DFT results

Q: What does r2SCAN0 give for CsCa23Zr3TaO32 (Fmm2)?
A: The energy of formation is -3.24 eV per atom.

Task: estimate the DFT-r2SCAN result for cubic HfNb$_3$C$_3$ (Pm$\bar{3}$m).
Answer: energy of formation -0.60 eV per atom

Q: What does r2SCANh give for cubic HfGe$_{53}$ (F$\bar{4}$3m)?
A: The energy of formation is 0.03 eV per atom.

Q: What does HSEsol give for monoclinic AgCd$_{26}$Se$_{26}$At (Cm)?
A: The energy of formation is -0.69 eV per atom.

Q: What does DFT-r2SCAN give for hexagonal Hf$_3$Pb$_2$C$_2$ (P$\bar{6}$m2)?
A: The energy of formation is -0.73 eV per atom.

Task: estimate the DFT-r2SCAN result for cubic Ni$_{20}$GaGe$_2$B$_6$ (Fm$\bar{3}$m).
Answer: energy of formation -0.29 eV per atom

Q: What does r2SCAN+rVV10 give for orthorhombic GaTeI (Pnma)?
A: The energy of formation is -0.49 eV per atom.

Q: What does DFT-r2SCAN give for monoclinic Hf$_2$O$_2$SeS (P2$_1$)?
A: The energy of formation is -2.71 eV per atom.

Q: What does DFT-r2SCAN give for orthorhombic BaAgCuSe$_2$ (Pnma)?
A: The energy of formation is -1.05 eV per atom.

Q: What does DFT-HSE06 give for tetragonal Ba$_2$CuScO$_4$ (P4/mmm)?
A: The energy of formation is -2.65 eV per atom.

Task: estimate the DFT-r2SCAN result for WNi6Sn (P21/m).
Answer: energy of formation -0.07 eV per atom

In experiments on ZnTeO3 (Pbca), the formation enthalpy is -717.4 kJ/mol (crystalline).
Q: What does r2SCAN+rVV10 give for orthorhombic ZnTeO$_3$ (Pnma)?
A: The energy of formation is -1.33 eV per atom.

Task: estimate the DFT-r2SCAN result for BC2N (Cm).
Answer: energy of formation -0.51 eV per atom

Q: What does DFT-r2SCAN give for Mg2Pt2SbTe (P-4m2)?
A: The energy of formation is -0.78 eV per atom.

Q: What does r2SCAN+rVV10 give for orthorhombic NaSnP (Pnma)?
A: The energy of formation is -0.28 eV per atom.

Q: What does DFT-r2SCAN give for rhombohedral CaThSb$_2$ (R$\bar{3}$m)?
A: The energy of formation is -1.22 eV per atom.

Task: estimate the DFT-r2SCAN result for cubic Cs$_2$BaCaH$_6$ (Fm$\bar{3}$m).
Answer: energy of formation -0.46 eV per atom

Q: What does DFT-r2SCAN give for orthorhombic Sm$_2$RuSi (Amm2)?
A: The energy of formation is -0.61 eV per atom.

Task: estimate the r2SCAN+rVV10 result for rhombohedral RbScTeS (R$\bar{3}$m).
Answer: energy of formation -1.69 eV per atom

Q: What does DFT-r2SCAN give for tetragonal Ba$_2$HfSnO$_6$ (P4/mmm)?
A: The energy of formation is -3.06 eV per atom.

Q: What does DFT-r2SCAN give for AuBe5-type UPt$_5$?
A: The energy of formation is -0.62 eV per atom.

Q: What does DFT-r2SCAN give for monoclinic Ra$_2$B$_2$O$_5$ (P2$_1$/c)?
A: The energy of formation is -2.89 eV per atom.

Task: estimate the r2SCANh result for monoclinic Si$_{16}$C$_{15}$N (Cm).
Answer: energy of formation -0.30 eV per atom

Task: estimate the DFT-r2SCAN result for Ti$_2$NCl$_2$ MXene.
Answer: energy of formation -1.89 eV per atom